At the PBEsol+SOC level, S2Se2SnV (P-3m1) shows a D(E) averaged from about 0.2 eV below to about 0.2 eV above EF of 0.278 states/eV per atom, a maximum site-projected spin moment of 1.158 Bohr magnetons and a largest orbital moment magnitude on any atom of 0.011 Bohr magnetons.